First-principles data

| Compound | Space group | Case | Method | Remark | Result |
|---|---|---|---|---|---|
| Cd2Pb2S3Se | Pmm2 | - | HSE06 | - | theoretical electronic band gap 1.73 eV |
| SrClI | C2/m | - | rVV10 | - | highest Gamma-point phonon wavenumber of the calculated cell 199.7 1/cm |
| HfNi4 | I4/m | lattice fixed to that of TaNi4 | r2SCAN | without LO-TO splitting | ω_max(Γ) 272 1/cm |
| Na2AsH | I4mm | - | r2SCAN | - | length of lattice vector a 5.125 Å; unit-cell parameter c 6.561 Å; mass density 2.350 g/cm3; average nearest-neighbor distance ⟨dNN⟩ 2.053 Å |